Calculated properties

When an O atom (bonded to 1 In and 2 Ga; 3.60 Å from the defect) at interstitial H (charge -1; as a hydroxyl; nearest metals Ga at 2.4 Å, Ga at 2.5 Å, In at 2.6 Å, Ga at 3.0 Å and Ga at 3.1 Å) in amorphous In-Ga oxide (In:Ga = 1:5) is calculated with r²SCAN (remark: not checked against measurements; a learned potential made the glass; metals trap two of the electrons, and in HSE06 such forms are almost never as stable as charge +1; without the cell's charged background, about 0.2 eV higher per unit of positive charge; with the core hole its sign may differ), the initial-state O 1s binding-energy shift (relative to its element's mean in the defect-free film) is -0.07 eV and the initial-state O 1s binding-energy shift (relative to the same atom without the defect) is -0.25 eV.
We ran r²SCAN on an O atom (neighbours Zn at 1.91 Å (which has 4 O), Ga at 1.97 Å (4 O), Zn at 2.11 Å (5 O), In at 2.15 Å (6 O); 3.38 Å from the defect) at an O vacancy holding one H (charge 0; as H on metal; the missing O was bonded to 1 In, 1 Ga and 1 Zn; nearest metals Zn at 1.7 Å, Ga at 2.0 Å, In at 2.6 Å, Ga at 3.1 Å and Ga at 3.3 Å) in amorphous In-Ga-Zn oxide (In:Ga:Zn = 1:2:1) (remark: a learned potential made the glass; it may ionize in a larger cell; this form is never the stable one in HSE06) and found that its net s spin on the atom (in its PAW sphere) is 0.005 electrons and its net p spin on the atom (in its PAW sphere) is 0.036 electrons.
When Ca_Hf in CdI2-type hafnium disulfide is calculated with r2SCAN+rVV10 (remark: this charge state isn't settled), the distance from the Ca atom to its nearest neighbour, S (charge -1) is 2.65 Å and the displacement of the Ca atom from the lattice site (charge -1) is 0.05 Å.
When a Ga atom (bonded to 4 O; 3.00 Å from the defect) at an O vacancy holding one H (charge -1; as H on metal; the missing O was bonded to 2 Ga and 2 Zn; nearest metals Ga at 1.8 Å, Zn at 2.1 Å, Zn at 2.1 Å, Ga at 2.4 Å and Ga at 3.3 Å) in amorphous GaZnO_x (Ga/Zn = 2/1) is calculated with LAK on r2SCAN geometries (remark: such values missed their lab check; a learned potential made the glass; metals trap two of the electrons; includes a lasting rearrangement of the glass), the quadrupole coupling C_Q of ⁷¹Ga is 10.8 MHz.
When the aqueous cleavage of the Zn-O bond of Zn(OH)(H2O)2-OGa(OH)2(H2O) (a cluster model of an oxide of In, Ga, Zn or Sn, such as IGZO or ITO) by HF with H3O⁺ (explicit solvation by 3 further H2O, 1 mol/L etchant with its constituents already together, a pathway other than the lowest identified, initiated by coordination of the new group to the metal) is calculated with r2SCAN-D4/SMD//B3LYP-D4 (remark: this method missed its lab check; the metal has fewer neighbors than in many solids, so may react far more easily than its film; the metal may hold too few waters; ωB97M-V's barriers on metals are below measured ones; forms with a further bridge, which can be much lower, were left out), the Gibbs energy barrier at 25 °C (largest rise from the reactants or any minimum reached first) is 33.3 kJ/mol.
When Hf in place of one Ti atom 4.2 Å below the TiN(100) surface is calculated with r2SCAN+rVV10 on rescaled rev-vdW-DF2 geometries (remark: the same calculation in rev-vdW-DF2 missed its lab check on pure metals), the substitution energy (Hf taken from solid Hf, Ti returned to solid Ti) is 0.22 eV.
We ran HSE06 on r2SCAN geometries on an In atom (bonded to 5 O; 3.54 Å from the defect) at an O vacancy holding one H (charge -1; as H on metal; the missing O was bonded to 1 In and 2 Ga; nearest metals Ga at 1.7 Å, In at 2.0 Å, Ga at 3.0 Å, Ga at 3.5 Å and Ga at 3.5 Å) in amorphous InGaO_x (In/Ga = 1/1) (remark: such values missed their lab check, which had only other elements; a learned potential made the glass; it may ionize in a larger cell; metals trap two of the electrons, and in HSE06 such forms are almost never as stable as charge +1; includes a lasting rearrangement of the glass) and found that its quadrupole coupling C_Q of ¹¹⁵In is -219 MHz.
When bond scission in (CH₃)₂NNH₂* to give N(CH₃)₂* and NH₂* on Ru(0001) with a pre-existing PF₃ adlayer of density 2.9 nm⁻² (supercell area of 1.02 nm²) is calculated with harmonic transition-state theory on optB88-vdW//rev-vdW-DF2 (remark: the same calculation in rev-vdW-DF2 missed its lab check on clean surfaces' barriers; may be too fast, as any rise to the separated fragments isn't counted), the log10 of the forward rate constant in s⁻¹ (200 °C) is 9.7, the log10 of the forward rate constant in s⁻¹ (300 °C) is 10.3 and the log10 of the forward rate constant in s⁻¹ (400 °C) is 10.8.
When the conversion of adsorbed CH₂CCH(CH₂)O and adsorbed oxygen into adsorbed CH₂CH(O)CCH and adsorbed OH on Ir(100) is calculated with rev-vdW-DF2, the C-H distance in the transition state (breaking bond) is 1.43 Å, the H-O distance in the transition state (forming bond) is 1.15 Å, the magnitude of the transition state's imaginary frequency (rigid slab) is 1067 cm-1, the net Bader charge on the adsorbate in the transition state is -1.24 e and the zero-point correction to the forward barrier is -0.14 eV.
When the aqueous cleavage of the Ge-Ge bond of Ge(OGeH₃)(GeH₃)₂-GeH₃ (a cluster model of germanium under its native oxide) by OH⁻ (microsolvated by 3 additional H2O, c(etchant) = 1 mol/L, direct path without an adduct) is calculated with LC-ωPBE-D3(BJ)/SMD//B3LYP-D4 (remark: this method missed its lab check; the change with temperature is unreliable; ωB97M-V's barriers for Ge and SiGe are far above those from measured etch rates), the log10 of the Eyring rate per bond in s⁻¹ (80 °C, 1 mol/L of etchant) is -2.7.
When an isolated W atom dissolved in a-SiOₓ of composition x = 1.5 (q = +3, midgap Fermi level, mean over the most stable site in each supercell) is calculated with PBEsol on r2SCAN geometries (remark: not checked against measurements; the glass is a bond-switching model; the glass settled further in some cells; charge or spin leaves the guest in some cells), the solution energy (against bulk W) is 9.25 eV and the solution energy (against a free W atom) is 0.11 eV.
When cobalt-doped ZnO, hexagonal BN-like polymorph with planarity enforced, 4.17% cation-site doping (fully relaxed Zn₄₆Co₂O₄₈ supercell, one special quasi-random structure) is calculated with HSE06 on r2SCAN+rVV10 geometries (remark: not checked against measurements), the highest filled level relative to the wurtzite phase's (aligned at the anions) is -0.06 eV and the lowest empty level relative to the wurtzite phase's (aligned at the anions) is 0.05 eV.
When the band of the bend of OH bonded to Si (mixed with the Si-O stretch of OH bonded to Si; one mode per cell) at the reacting site after the step O-MoCl4* + N2H4 → O-MoCl3(NHNH2)* + HCl (earlier: MoCl5 binds at O-H and loses Cl as HCl) on α-cristobalite SiO₂(101) surface with 4.9 single silanol groups per nm² (1.6 nm² surface cell) is calculated with PBEsol (remark: such values missed their lab check in r2SCAN+rVV10; the product may have lower forms), the harmonic wavenumber is 895 cm-1.
When the silicon nitride wet-etch step in which two HF molecules cleave the Si-N bond of the model cluster Si(NH₂)(OH)₂-NHSiH₃ in water (explicit solvation by 3 extra waters, 1 molar etchant in preassociated form, associative channel) is calculated with PBE0-D3(BJ)/SMD//B3LYP-D4 (remark: this method missed its lab check; no saddle was found, so a constrained structure stands in for it), the Gibbs energy of the third transition state relative to the separated reactants (Si-N breaks, 25 °C) is -23.9 kJ/mol.
We ran TASK on r2SCAN geometries on heavily sulfur-doped BAs (F-43m, 2.3×10²¹ dopant atoms/cm³ on 6.25% of the arsenic sites) (neutral dopants in a periodic supercell, undoped r2SCAN lattice parameters, without SOC) (remark: the same calculation in HSE06 missed its lab check) and found that its computed change in the band gap on doping (between the host-like band edges) is -0.010 eV.
When Fe-substituted GaN in the rocksalt structure (Fe cation-site fraction 4.17%) (fully relaxed Ga₄₆Fe₂N₄₈ supercell, one special quasi-random structure) is calculated with PBEsol (remark: not checked against measurements), the lattice constant a is 4.222 Å.
When one N2 molecule in boron-doped amorphous silica (4 B per 15 Si, Si₃₀B₈O₇₂ supercell) (at one cell's bottleneck, in a ring of 6 Si, 2 B and 8 O atoms, centred 2.04 Å from the nearest atom of the undisturbed glass, closest contact N to O 2.47 Å) is calculated with r2SCAN on r2SCAN+rVV10 geometries (remark: not checked against measurements; the glass is a bond-switching model), the barrier to permeation (highest point of the easiest path through the glass, relative to the free gas) is 1.31 eV and the barrier to diffusion (highest point of the easiest path through the glass, relative to the lowest site) is 1.39 eV.
When a Ti_Hf-Mg_Hf pair in monoclinic hafnia (space group P2₁/c, monoclinic) (net spin moment: 1 μB for charge -1, 0 μB for charge -2) is calculated with r²SCAN (remark: one charge is never the lowest (negative U); the host also self-traps holes; from an extrapolated curve; such barriers missed their lab check, and real ones can be far lower), the classical capture barrier from the configuration-coordinate curves (hole capture at charge -2) is 0.07 eV and the Marcus capture barrier (hole capture at charge -2) is 0.09 eV.
We ran rev-vdW-DF2 on the reaction Ru(tmm)* → Ru(CH2C(CH)CH2)* + H* on Al/Ru-terminated RuAl(110) (tmm: trimethylenemethane) and found that its C-H distance in the transition state (breaking bond) is 1.62 Å, its magnitude of the transition state's imaginary frequency (rigid slab) is 777 cm-1, its net Bader charge on the adsorbate in the transition state is -1.06 e and its zero-point correction to the forward barrier is -0.13 eV.
When thermal ALD of TiSi2 on Si-terminated C49-TiSi2(021) (axes a < c < b) from TiCpCl3, then SiHCl3, then H2 (doses: 10 Pa for 2 s then 100 Pa for 10 s then 100 Pa for 10 s, with 5 s purges) is calculated with a mean-field microkinetic model on optB88-vdW//rev-vdW-DF2 (worse than guessing on published processes) (remark: this model missed its lab check; the model has no sink for the precursor's carbon, so any that stays limits growth; some by-products' volatility is assumed; saturation is unsure, as dense layers rebuild the surface; etching, with solid SiC favoured; that may be false, as this functional puts deposition too far uphill), the net Si growth per cycle (300 °C) is -0.31 atoms/nm², the net Ti growth per cycle (300 °C) is -0.16 atoms/nm², the net Si growth per cycle (400 °C) is -0.72 atoms/nm² and the net Ti growth per cycle (400 °C) is -0.36 atoms/nm².
We ran HSE06 ΔSCF on r2SCAN geometries on a Ti_Mg-Li_Mg pair in magnesium oxide (space group Fm3̄m, cubic) (charge +1, atom: O with 1 Ti at 1.93 Å, 4 Mg at 2.10 to 2.26 Å and 1 Li at 2.25 Å, 1.9 Å from the defect) (remark: such values missed their lab check) and found that its core-level O 1s binding-energy shift (relative to the perfect crystal) is 0.89 eV.
We ran r²SCAN on an O atom (bonded to 3 Ga; 2.72 Å from the defect) at interstitial H (charge -1; as H on metal; nearest metals Ga at 1.5 Å, Ga at 2.5 Å, Ga at 3.0 Å, Ga at 3.1 Å and Ga at 3.3 Å) in amorphous InGaO_x (In/Ga = 1/2) (remark: not checked against measurements; a learned potential made the glass; usually not the lowest form at this charge; without the cell's charged background, about 0.2 eV higher per unit of positive charge; with the core hole its sign may differ) and found that its initial-state O 1s binding-energy shift (relative to its element's mean in the defect-free film) is 0.08 eV and its initial-state O 1s binding-energy shift (relative to the same atom without the defect) is -0.13 eV.
We ran TASK on a single oxygen vacancy with 2 extra H near the amorphous HfO₂/amorphous SiO₂ heterointerface (model 2) (1.0 Å from interface 1 on the amorphous HfO₂ side) (remark: one site in one model; the same calculation in HSE06 missed its lab check) and found that its transition level above valence band of amorphous HfO2 (+2/0) is 2.59 eV.
We ran optB86b-vdW on r2SCAN geometries on Ru_Nb in niobium disilicide (space group P6₂22, hexagonal) (rich limits from the elemental reference phases or the onset of spontaneous vacancy formation, neglecting secondary compound phases) (remark: not checked against measurements) and found that its solution energy (Nb-rich, Ru from bulk Ru) is 0.82 eV and its solution energy (Si-rich, Ru from bulk Ru) is -0.78 eV.